First-principles data

Formula; Case; Functional; Remark; Result
acid dissociation equilibrium [Ru(NH3)3(H2O)3]³⁺ ⇌ [Ru(NH3)3(OH)(H2O)2]²⁺ + H⁺ in water; -; PBE0-D3(BJ)/SMD//B3LYP-D4 with no outer waters and a literature proton hydration energy; "the same calculation in ωB97M-V/SMD missed its lab check; the method's mean absolute error on like measurements is 4.1 log units"; acid ionization constant (pK_a) at 25 °C -1.7
aqueous equilibrium C2H5O7P2³⁻ ⇌ C2H4O7P2⁴⁻ + H⁺; ligand, in any protonation state: 1-hydroxyethane-1,1-diphosphonate; r2SCAN-D4/SMD//B3LYP-D4 with no outer waters and a literature proton hydration energy; "the same calculation in ωB97M-V/SMD missed its lab check; the method's mean absolute error on like measurements is 3.4 log units"; acid ionization constant (pK_a) at 25 °C 21.2
acid dissociation [Sn(H2O)5]²⁺ ⇌ [Sn(OH)(H2O)3]⁺ + H2O + H⁺ in water; -; ωB97M-V/SMD//B3LYP-D4 with 12 explicit outer waters plus a DLPNO-CCSD(T) correction found without them; "the same calculation in ωB97M-V/SMD missed its lab check; the method's mean absolute error on like measurements is 1.9 log units"; acid ionization constant (pK_a) at 25 °C 2.6
aqueous H⁺ dissociation ([VO(O2)(OH)(H2O)3] = [VO(O2)(OH)2]⁻ + 2 H2O + H⁺); ligand, in any protonation state: peroxide; DLPNO-CCSD(T)/CBS//B3LYP-D4 plus ωB97M-V/SMD solvation with no outer waters and a literature proton hydration energy; "the same calculation in ωB97M-V/SMD missed its lab check; the method's mean absolute error on like measurements is 4.4 log units; a large T1 diagnostic"; acid ionization constant (pK_a) at 25 °C -2.9
aqueous hydrolysis step [WOF5]⁻ + H2O → [WOF5(OH)]²⁻ + H⁺; -; LC-ωPBE-D3(BJ)/SMD//B3LYP-D4 with no outer waters and a literature proton hydration energy; "the same calculation in ωB97M-V/SMD missed its lab check; the method's mean absolute error on like measurements is 4.1 log units"; acid ionization constant (pK_a) at 25 °C 15.1
acid dissociation [Ni(H2O)6]²⁺ ⇌ [Ni(OH)(H2O)5]⁺ + H⁺ in water; -; LC-ωPBE-D3(BJ)/SMD//B3LYP-D4 with no outer waters and a literature proton hydration energy; "the same calculation in ωB97M-V/SMD missed its lab check; the method's mean absolute error on like measurements is 4.1 log units"; acid ionization constant (pK_a) at 25 °C 10.7
ionization equilibrium [PtCl(H2O)3]⁺ ⇌ H⁺ + [PtCl(OH)(H2O)2] in aqueous media; -; ωB97M-V/SMD//B3LYP-D4 with 12 explicit outer waters plus a DLPNO-CCSD(T) correction found without them; "the same calculation in ωB97M-V/SMD missed its lab check; the method's mean absolute error on like measurements is 1.9 log units"; acid ionization constant (pK_a) at 25 °C 5.7
acid dissociation [Ce(HSO4)(H2O)7]²⁺ ⇌ [Ce(SO4)(H2O)7]⁺ + H⁺ in water; ligand, in any protonation state: sulfate; r2SCAN-D4/SMD//B3LYP-D4 with 12 explicit outer waters; "the same calculation in ωB97M-V/SMD missed its lab check; the method's mean absolute error on like measurements is 2.6 log units; Ce's f orbital was held fixed, which can move it by several kJ/mol"; acid ionization constant (pK_a) at 25 °C -2.8
acid dissociation [In(C4H5O6)(H2O)5]²⁺ ⇌ [In(C4H4O6)(H2O)4]⁺ + H2O + H⁺ in water; ligand, in any protonation state: L-tartrate; ωB97M-V/SMD//B3LYP-D4 with 12 explicit outer waters; "this method missed its lab check; the method's mean absolute error on like measurements is 1.6 log units"; "acid ionization constant (pK_a) at 25 °C 1.6; standard reaction free energy ΔG° at 25 °C 9.4 kJ/mol"
acid dissociation [WO(OH)(H2O)4]²⁺ ⇌ [WO(OH)2(H2O)3]⁺ + H⁺ in water; -; ωB97M-V/SMD//B3LYP-D4 with no outer waters and a literature proton hydration energy; "this method missed its lab check; the method's mean absolute error on like measurements is 4.1 log units"; "acid ionization constant (pK_a) at 25 °C -8.2; standard reaction free energy ΔG° at 25 °C -46.7 kJ/mol"
aqueous acid–base equilibrium [Co(C2H6O7P2)(H2O)4] ⇌ H⁺ + [Co(C2H5O7P2)(H2O)4]⁻; ligand, in any protonation state: 1-hydroxyethane-1,1-diphosphonate; ωB97M-V/SMD//B3LYP-D4 with no outer waters and a literature proton hydration energy; "this method missed its lab check; the method's mean absolute error on like measurements is 4.1 log units"; "acid ionization constant (pK_a) at 25 °C 3.9; standard reaction free energy ΔG° at 25 °C 22.5 kJ/mol"
aqueous acid–base equilibrium [PtCl2(OH)2(H2O)2] ⇌ H⁺ + [PtCl2(OH)3(H2O)]⁻; -; r2SCAN-D4/SMD//B3LYP-D4 with 12 explicit outer waters; "the same calculation in ωB97M-V/SMD missed its lab check; the method's mean absolute error on like measurements is 2.6 log units"; acid ionization constant (pK_a) at 25 °C 1.1
acid dissociation equilibrium [Co(C3H4N2)(H2O)5]³⁺ ⇌ [Co(C3H4N2)(OH)(H2O)4]²⁺ + H⁺ in water; ligand, in any protonation state: pyrazole; ωB97M-V/SMD//B3LYP-D4 with 12 explicit outer waters; "this method missed its lab check; the method's mean absolute error on like measurements is 1.6 log units"; "acid ionization constant (pK_a) at 25 °C 0.3; standard reaction free energy ΔG° at 25 °C 1.6 kJ/mol"
aqueous hydrolysis step [Ge(HPO4)(OH)3]⁻ + H2O → [Ge(HPO4)(OH)4]²⁻ + H⁺; ligand, in any protonation state: phosphate; DLPNO-CCSD(T)/CBS//B3LYP-D4 plus ωB97M-V/SMD solvation with no outer waters and a literature proton hydration energy; "the same calculation in ωB97M-V/SMD missed its lab check; the method's mean absolute error on like measurements is 4.4 log units"; acid ionization constant (pK_a) at 25 °C 11.2
aqueous acid–base equilibrium [CoF3(H2O)3] ⇌ H⁺ + [CoF3(OH)(H2O)2]⁻; -; LC-ωPBE-D3(BJ)/SMD//B3LYP-D4 with no outer waters and a literature proton hydration energy; "the same calculation in ωB97M-V/SMD missed its lab check; the method's mean absolute error on like measurements is 4.1 log units; a species may have a lower form"; acid ionization constant (pK_a) at 25 °C 8.0
aqueous acid–base equilibrium [ZnCl2(H2O)2] ⇌ H⁺ + [ZnCl2(OH)(H2O)]⁻; -; ωB97M-V/C-PCM//B3LYP-D4 with no outer waters and a literature proton hydration energy; the same calculation in ωB97M-V/SMD missed its lab check; acid ionization constant (pK_a) at 25 °C 6.4